First-principles data

Calculations on interstitial chlorine atom at a pure-edge Lomer dislocation in germanium [No. 227] (Burgers vector 1/2⟨110⟩, line along ⟨110⟩, glide plane (001), core structure: 5/7 ring, one defect per 16.1 Å of line) with r²SCAN (remark: this method missed its lab check in Si; the clean dislocation would itself be charged; the crystal between the cell's cores is strongly sheared) yield a binding energy to the dislocation (positive if they attract, charge +1) of 2.33 eV.
Calculations on Ga migration by the vacancy mechanism in HfC [Fm-3m] (on C's site, paired with a vacancy of C, rich limits set by the pure elements or spontaneous vacancies, ignoring other compounds) with optB86b-vdW on r2SCAN geometries (remark: the same calculation in r2SCAN missed its lab check; diffusion in real samples may be far faster) yield an activation energy of diffusion with equilibrium vacancies (Hf-rich) of 3.22 eV and an activation energy of diffusion with equilibrium vacancies (C-rich) of 4.64 eV.
Calculations on an In atom (bonded to 6 O; 3.11 Å from the defect) at interstitial H (charge -1; as a hydroxyl; nearest metals Ga at 2.4 Å, In at 2.5 Å, In at 2.6 Å, Ga at 2.9 Å and In at 3.1 Å) in a-In–Ga–Zn–O with cation ratio In:Ga:Zn = 3:1:1 with r²SCAN (remark: such values missed their lab check, which had only other elements; a learned potential made the glass; it may ionize in a larger cell; metals trap two of the electrons, and in HSE06 such forms are almost never as stable as charge +1; includes a lasting rearrangement of the glass) yield a quadrupole coupling C_Q of ¹¹⁵In of 109 MHz and a field-gradient asymmetry η of 0.39.
With RPBE//r2SCAN+rVV10, we obtain for the etch step *WO2F + *F → WO2F2(g) (the W is an adatom, and takes F from the terrace) on W(110) with 0.9 F/nm² on the terrace (1.13 nm² cell) (remark: not checked against measurements) a reaction energy (to the adsorbed products, before desorption) of -0.02 eV and a desorption energy of the gaseous product of 2.51 eV.
Calculations on the ligand transfer O* + CF4 → O-CF3* + F*, which hands F to a top Sn atom (originally bonded to 5 O) on (110) face of rutile SnO2 without adsorbates (1.29 nm² cell) with rev-vdW-DF2//r2SCAN+rVV10 (remark: not checked against measurements; sensitive to the slab's thickness) yield an activation barrier (from the adsorbed state) of 1.79 eV, a transition-state energy (relative to the separated reactants) of 1.51 eV, a reverse barrier of 3.17 eV and an overall barrier (largest rise from any state to a later one) of 1.79 eV.
With r²SCAN, we obtain for aluminum on W sites in the tetragonal WSi2(110) / N-terminated TiN(111) coincidence interface (one solute atom per 0.71 nm², matched at 4:9 surface cells, rotated by 0.2°, TiN strained by 1.2% and 0.4%) (remark: not checked against measurements; an idealized interface, with no sites tried inside the TiN; the solute relaxes over 1 Å off that site) a segregation energy from a substitutional site in bulk WSi2 (negative if bound) (most stable site) of -4.53 eV.
Calculations on perovskite-type BaTiO3 in which calcium replaces 4 of the barium atoms and zirconium replaces 4 of the titanium atoms in 8 formula units (one quasi-random cell, stress-free, space group P1) with r2SCAN+rVV10 (remark: not checked against measurements) yield a mean bond length of Zr of 2.083 Å, a shortest bond of Zr of 2.004 Å, an effective coordination number of Zr of 5.8, a largest displacement of Zr from its ideal site of 0.16 Å and a largest displacement of O from its ideal site of 0.60 Å.
Calculations on the reaction O-Zr(NMe2)3* + H2O → O-Zr(NMe2)2(OH)* + HNMe2 (co-reactant's ligand exchange; following O-H* + Zr(NMe2)4 → O-Zr(NMe2)3* + HNMe2; the grafted Zr is bonded to two O and one OH of the surface) on amorphous Ta2O5 with 4.7 OH/nm² (1.27 nm² cell) with HSE06-D3(BJ)//r2SCAN+rVV10 (remark: not checked against measurements; one patch of a glass that a learned potential made; the reference surface relaxed to a lower form; the starting fragment isn't quite the equation's) yield an adsorption energy before reaction (negative if bound) of -0.78 eV and a reaction energy (from the separated reactants to the separated products, at the best site found) of -0.65 eV.
With rev-vdW-DF2, we obtain for the decomposition of the HCl adsorbate to Cl and H adatoms on rhodium (100) (remark: this method missed its lab check; no saddle, as the path falls straight to the products; a reactant or product has no intact minimum) an energy of the proposed path's top relative to the gas-phase reactant of -0.28 eV.
With rev-vdW-DF2, we obtain for Ir(acac)(CO)/Ir(100) (acac: acetylacetonate) a net Bader charge on the adsorbate of -0.62 e, a work function change on adsorption (one adsorbate per 1.86 nm²) of -0.47 eV and a highest harmonic wavenumber of the adsorbate of 3072 cm-1.
Calculations on a single nickel adatom supported on monolayer ZrS2 in the 1T phase with r2SCAN+rVV10 yield a distance to the nearest S atom (at its lowest site) of 2.16 Å, a height above the clean surface's outermost atom (at its lowest site) of 0.31 Å, a Bader charge (at its lowest site) of 0.27 e and a magnitude of its Hirshfeld spin moment (at its lowest site) of 0.00 μB.
Calculations on an interstitial N atom beneath the TaSi2(10-12) surface with Si termination (the most weakly bound atom of an adsorbed layer of 9.8 N atoms/nm² (10 per cell), with the others left on the surface, most stable site 2.15 to 4.3 Å deep) with RPBE on rescaled rev-vdW-DF2 geometries (remark: the same calculation in rev-vdW-DF2 missed its lab check on pure metals; the layer reconstructs the surface, and other reconstructions may be lower) yield an energy relative to N on the surface of 1.95 eV.
With r²SCAN, we obtain for an In atom (with a share of the trapped electrons; neighbours O at 2.08, 2.25, 2.28, 2.28 and 2.29 Å; nearest metal In at 3.01 Å; 2.08 Å from the defect) at an O vacancy (charge 0; the missing O was bonded to 3 In and 1 Ga; nearest metals In at 2.0 Å, In at 2.1 Å, In at 2.1 Å, Ga at 2.3 Å and Ga at 4.0 Å) in amorphous In-Ga oxide (In:Ga = 2:1) (remark: a learned potential made the glass; it may ionize in a larger cell) a gain of s electrons in the atom's sphere (relative to the same atom without the defect) of 0.08.
Calculations on an O atom (in ClMoO2; bonded to Mo, and to Mo of the surface) of the adsorbed product of the step MoO2Cl2 → MoO2Cl* + Cl* on Mo(110) slab with a p(2×1) array of O adatoms in threefold-coordinated hollows (½ monolayer) (coverage 0.89 per nm²) with RPBE ΔSCF on r2SCAN+rVV10 geometries (remark: not checked against measurements; the product may have lower forms) yield a core-level O 1s binding-energy shift (relative to O bonded to Mo in gaseous MoO2Cl2, after adding the adsorbate-free surface's work function) of -3.19 eV.
Calculations on Hg_Hf in monoclinic hafnium oxide [No. 14] (charge -3, spin 1/2, about C1 symmetry, nucleus: O with 2 Hf at 1.93 to 2.01 Å and 1 Hg at 2.28 Å, 2.28 Å from the atom with the most spin) with r2SCAN on HSE06 geometries (remark: this charge is never the stable one; in a test radical the isotropic part was over 25% off the all-electron value) yield an isotropic ¹⁷O hyperfine coupling a of -77.6 MHz and an axial ¹⁷O hyperfine coupling b (A∥ = a + 2b) of -7.01 MHz.
With PBEsol, we obtain for Al0.67Sc0.33N:As (wurtzite, 2.08% of anion sites substituted) (stress-free, one quasi-random Al32Sc16N47As cell, uniform polarization reversal through the layered hexagonal structure) (remark: the same calculation in r2SCAN+rVV10 missed its lab check; real films switch at far lower fields) an intrinsic coercive field from the path's steepest slope (forward) of 11.5 MV/cm and an intrinsic coercive field from the path's steepest slope (backward) of 10.9 MV/cm.